* BaAg2Ga3 (P6/mmm, No. 191): GGA-PBEsol electronic density of states near the Fermi level (within about 0.2 eV) 0.333 states/eV per atom
* AlGeTe3 (P21/m, No. 11), on the lattice of InGeTe3: r²SCAN electronic density of states near the Fermi level (within about 0.2 eV) 0.342 states/eV per atom
* AlB2-type NbB2 (P6/mmm, No. 191): MS-B86bl electronic density of states near the Fermi level (within about 0.2 eV) 0.338 states/eV per atom, mean magnitude of the group velocity on the Fermi surface 8.369 10⁵ m/s
* FeCo2Ni (I-4m2, No. 119), -1.6% biaxial strain in the (001) plane: r²SCAN electronic density of states near the Fermi level (within about 0.2 eV) 0.717 states/eV per atom, mean magnitude of the group velocity on the Fermi surface 3.975 10⁵ m/s, spin polarisation near the Fermi level -64.08 %, maximum atom-resolved spin moment 2.933 μ_B, mL (most magnetic element) 0.052 μ_B, strain energy 2.740 meV/atom
* Pd5CuCd4 (P4/mmm, No. 123), +4.5% uniaxial strain along [110]: GGA-PBEsol electronic density of states near the Fermi level (within about 0.2 eV) 0.316 states/eV per atom, strain energy 10.62 meV/atom, uniaxial stress σ (positive in tension) 4.594 GPa
* Zr3IrCoNiAl3 (P-6, No. 174), +3.6% biaxial strain in the (0001) plane: HSE electronic density of states near the Fermi level (within about 0.2 eV) 0.274 states/eV per atom
* HfPd7 (Fm-3m): OFR2 electronic density of states near the Fermi level (within about 0.2 eV) 0.893 states/eV per atom
* La2MnIr3P4 (P-4m2, No. 115): HISS electronic density of states near the Fermi level (within about 0.2 eV) 0.256 states/eV per atom
* Ba2VMoO6 (Fm-3m, No. 225), at 10 GPa: OFR2 electronic density of states near the Fermi level (within about 0.2 eV) 0.342 states/eV per atom
* HgPbSe (P3m1, No. 156), on the lattice of HgSnSe: DFT-LDA electronic density of states near the Fermi level (within about 0.2 eV) 0.198 states/eV per atom, mean magnitude of the group velocity on the Fermi surface 7.367 10⁵ m/s
* V3Ni4 (I4/mmm, No. 139): r²SCAN electronic density of states near the Fermi level (within about 0.2 eV) 0.785 states/eV per atom
* W2FeB2 (P4/mbm, No. 127), +1.5% uniaxial strain along [001]: PBEsol+SOC electronic density of states near the Fermi level (within about 0.2 eV) 0.517 states/eV per atom, maximum atom-resolved spin moment 1.494 μ_B, largest orbital moment magnitude on any atom 0.104 μ_B
* Nb4HgAlC2 (P-6m2): optB88-vdW electronic density of states near the Fermi level (within about 0.2 eV) 0.405 states/eV per atom
* SrPtAg4 (P-6m2, No. 187): DFT-LDA electronic density of states near the Fermi level (within about 0.2 eV) 0.297 states/eV per atom
* Y2SnC (P63/mmc), -3.6% uniaxial strain along [11-20]: TM electronic density of states near the Fermi level (within about 0.2 eV) 0.377 states/eV per atom
* BaCaN4 (C2), +4.5% shear strain between [001] and [010]: OFR2 electronic density of states near the Fermi level (within about 0.2 eV) 0.459 states/eV per atom
* Ni2SiGe (Fm-3m), at 12 GPa: DFT-LDA electronic density of states near the Fermi level (within about 0.2 eV) 0.329 states/eV per atom, mean magnitude of the group velocity on the Fermi surface 6.869 10⁵ m/s
* MgZrCo2 (Fm-3m): r²SCAN electronic density of states near the Fermi level (within about 0.2 eV) 0.297 states/eV per atom, mean magnitude of the group velocity on the Fermi surface 3.338 10⁵ m/s, Hill-averaged shear modulus GH 83.05 GPa, aggregate Young's modulus Y (VRH) 208.9 GPa, C11 248.0 GPa, C12 91.83 GPa
* LaCdIn2Al4 (P4/mmm, No. 123), -1.5% uniaxial strain along [110]: r²SCAN electronic density of states near the Fermi level (within about 0.2 eV) 0.321 states/eV per atom, strain energy 0.771 meV/atom, uniaxial stress σ (positive in tension) -0.739 GPa
* Co5Ni3 (Cmmm, No. 65), +1.5% uniaxial strain along [100]: SCAN+rVV10 (remark: doubtful: the run may have ended in a false, metastable or unconverged electronic or spin state) electronic density of states near the Fermi level (within about 0.2 eV) 0.807 states/eV per atom, spin polarisation near the Fermi level -66.77 %, maximum atom-resolved spin moment 1.978 μ_B
* Nb8Au (I4/mmm): optB88-vdW electronic density of states near the Fermi level (within about 0.2 eV) 0.909 states/eV per atom
* Ti4AuTl3 (P4/mmm): GGA-PBEsol electronic density of states near the Fermi level (within about 0.2 eV) 0.893 states/eV per atom, Hill-averaged shear modulus GH 51.08 GPa, aggregate Young's modulus Y (VRH) 133.2 GPa, C11 172.0 GPa, C12 69.09 GPa, C13 96.30 GPa
* ReSSe (P3m1, No. 156): r²SCAN electronic density of states near the Fermi level (within about 0.2 eV) 0.925 states/eV per atom
* LaAlO (P4/nmm, No. 129), +1% biaxial strain in the (001) plane: OFR2 electronic density of states near the Fermi level (within about 0.2 eV) 0.535 states/eV per atom, strain energy 0.895 meV/atom, average in-plane stress (tensile positive) 1.110 GPa
* NaUO4 (R-3m, No. 166), +2.4% biaxial strain in the (0001) plane: GGA-PBEsol electronic density of states near the Fermi level (within about 0.2 eV) 0.430 states/eV per atom, strain energy 13.70 meV/atom, average in-plane stress (tensile positive) 6.500 GPa
* Au2NiSn (R3m, No. 160): r2SCAN+SOC electronic density of states near the Fermi level (within about 0.2 eV) 0.529 states/eV per atom, mean magnitude of the group velocity on the Fermi surface 6.366 10⁵ m/s
* Y2Co3RuGe4 (P-4m2, No. 115): SCAN (remark: doubtful) electronic density of states near the Fermi level (within about 0.2 eV) 0.451 states/eV per atom
* B20 PtAl (P213): TASK electronic density of states near the Fermi level (within about 0.2 eV) 0.167 states/eV per atom
* RuSe4 (C2/m, No. 12), -1.5% biaxial strain in the (001) plane: rev-vdW-DF2 electronic density of states near the Fermi level (within about 0.2 eV) 0.325 states/eV per atom, strain energy 4.392 meV/atom, average in-plane stress (tensile positive) -2.175 GPa
* MnCoPd2Ni2 (P2/m, No. 10): PBEsol+SOC electronic density of states near the Fermi level (within about 0.2 eV) 1.133 states/eV per atom, maximum atom-resolved spin moment 3.231 μ_B, largest orbital moment magnitude on any atom 0.074 μ_B
* Ba2FeNbO6 (P4/mmm, No. 123), started as P4/mmm: LAK electronic density of states near the Fermi level (within about 0.2 eV) 0.106 states/eV per atom, spin polarisation near the Fermi level -40.56 %, maximum atom-resolved spin moment 4.113 μ_B
* NbWMoS6 (P3m1, No. 156), -3% uniaxial strain along [11-20]: rVV10 electronic density of states near the Fermi level (within about 0.2 eV) 0.307 states/eV per atom, strain energy 10.32 meV/atom, uniaxial stress σ (positive in tension) -6.008 GPa